A neutral Ni vacancy in Fe2CoNi [Cm] (36-atom cell, from the pure elements) was studied in GGA-PBEsol, where its formation energy equals 2.06 eV.
the PdFeOTe (1 0 1) surface [No. 129] (10.5 Å thick film) was studied in HSE (remark: doubtful: the cells may differ in a second way, such as a distortion that only some of them made, so their differences needn't come from the stated change), where its density of states within about 0.2 eV of the Fermi level equals 0.217 states/eV per atom, its spin polarisation near the Fermi level equals 6.25 % and its largest spin moment on one atom equals 3.734 μB.
Within r2SCAN+rVV10, v(Ti) (q = 0) (site 3 of 5) in Ti5Pt4NiGe5 [No. 8] (cell size N_atoms = 45) is found to have a net spin moment of the cell of 2 μB and a largest spin moment on one atom of 0.143 μB.
the NiV2S4 (0 1 0) surface [No. 12] (7.9 Å thick film) was studied in HSE (remark: doubtful: it includes the strain energy of another functional's geometry), where its surface energy equals 0.66 J/m2.
Within r²SCAN, ordered In0.5Al0.5Se [No. 15] is found to have a volume of 27.4 Å³/atom.
Hf6FeGe2 [No. 157] was studied in r2SCAN+rVV10, where its density of states within about 0.4 eV of the Fermi level equals 0.912 states/eV per atom.
Within DFT-LDA, a (100)-cut slab of Zn2Ge3O8 (thickness t ≈ 10 Å (ordered-cell indices)) is found to have an ionization potential of 7.04 eV.
The (110) surface of K2HgTe2 [C2/m] (14.6 Å film) was studied in HSE, where its calculated band gap equals 2.45 eV.
Within HSE, Zn3CdHg2O6 [No. 8] is found to have an energy of mixing from Cd2HgO3 and Zn2HgO3 in the R-3m structure of 20.20 meV/atom.
Within HSE, the (110) surface of TiIr2In [P4/mmm] (10.5 Å film) (remark: doubtful: it includes the strain energy of another functional's geometry) is found to have a surface energy of 2.08 J/m2.
In(Hf) in Sr2HfPtO6 [No. 12] (1 out of 4) was studied in HISS, where its calculated widest gap near the Fermi level equals 3.273 eV and its largest spin moment on one atom equals 0.180 μB.
Within r²SCAN, Hf6AlN [No. 148] is found to have a density of states within about 0.2 eV of the Fermi level of 0.733 states/eV per atom.